Simulation summary

When monoclinic Ge2 Mg1 O6 Zn1 (C2/c) is calculated with PBE (remark: doubtful), the hole mass (harmonic mean over directions) is 2.622 m_e.
We ran PBEsol on perovskite barium zirconium sulfide (Pnma) and found that its hole mass (harmonic mean over directions) is 0.410 m_e.
When monoclinic S3 Se3 Sn2 Zr1 (Cm) is calculated with r2SCAN+D3(BJ), the hole mass (harmonic mean over directions) is 0.433 m_e.
We ran PBE on rhombohedral ordered Sr$_{0.25}$Ca$_{0.75}$O (R$\bar{3}$m) and found that its hole mass (harmonic mean over directions) is 0.827 m_e.